Simulation summary

| crystal | space group | case | theory | remark | result | expt. |
|---|---|---|---|---|---|---|
| Ba2ZnF6 | P-3m1 | - | r2SCAN+D4 | - | mean electronic relative permittivity 2.581; long-wavelength refractive index (mean over directions) 1.607; birefringence (extraordinary less ordinary index) -0.002 | - |
| Ge2N2O | Cmc21 | - | r2SCAN+D3(BJ) | - | mean electronic relative permittivity 3.834; long-wavelength refractive index (mean over directions) 1.958 | Ge2N2O (phase not stated): refractive index = 1.8 (film, GeO2 layer nitrided by long ammonia anneal) |
| Cd1 Mg1 O3 Zn1 | P1, #1 | - | r2SCAN | - | mean electronic relative permittivity 4.113; long-wavelength refractive index (mean over directions) 2.028 | - |
| Ca1 O4 Sn3 | P-62c, #190 | - | AK13 | - | mean electronic relative permittivity 5.646; long-wavelength refractive index (mean over directions) 2.376 | - |
| Cd1 Mg2 Se4 Zn1 | Cm, #8 | (010) in-plane biaxial strain of +3% | PBEsol | doubtful | mean electronic relative permittivity 6.051; long-wavelength refractive index (mean over directions) 2.460 | - |
| B1 Cu2 Ga1 Te4 | I-4, #82 | -0.5% uniaxial strain parallel to [100] | r2SCAN | doubtful | mean electronic relative permittivity 11.34; long-wavelength refractive index (mean over directions) 3.367 | - |
| CoPS | P213 | - | LDA+U | - | mean electronic relative permittivity 17.76; long-wavelength refractive index (mean over directions) 4.214; birefringence (extraordinary less ordinary index) 0.000 | - |
| Ca1 K1 Rb1 Se4 Zn2 | Cm, #8 | - | r2SCAN+D4 | - | mean electronic relative permittivity 4.574; long-wavelength refractive index (mean over directions) 2.139 | - |
| Rb1 Sc1 Te2 | P6_3/mmc, #194 | (0001) in-plane biaxial strain of -0.8% | EV93 | - | mean electronic relative permittivity 7.341; long-wavelength refractive index (mean over directions) 2.709 | - |
| Cs3AuC4N4 | R3c | - | r2SCAN+D3(BJ)-ATM | - | mean electronic relative permittivity 2.570; long-wavelength refractive index (mean over directions) 1.603; birefringence (extraordinary less ordinary index) -0.002 | - |
| Ag1 Au1 Se2 Sr2 Te4 Y2 | Amm2, #38 | - | r2SCAN+D3(BJ)-ATM | - | mean electronic relative permittivity 8.104; long-wavelength refractive index (mean over directions) 2.847 | - |
| Li2PbGeTe2SSe | Cm | - | PBEsol | doubtful | mean electronic relative permittivity 11.92; long-wavelength refractive index (mean over directions) 3.453 | - |